Computed values

Nb2Te2Se (P21/m, monoclinic) by r2SCAN meta-GGA => shear modulus 17 GPa, Young's modulus 42 GPa
HoRbTe4 (P4/nbm, tetragonal) by r²SCAN+U => formation energy -1.1 eV/atom
Ti4GaC3 (P63/mmc) by r2SCAN meta-GGA => formation energy -0.9 eV/atom
Sc3SiTe2 (C2/m, monoclinic) by r2SCAN meta-GGA => contrast of the reflectance between polarisations at 633 nm 2 points, mean ε2 of the transitions between bands from 800 to 2500 nm 5.3, mean absorption of a small sphere in water from 700 to 1350 nm 4.8 μm² per μm³, mean absorption of a small sphere in water from 400 to 700 nm 14.3 μm² per μm³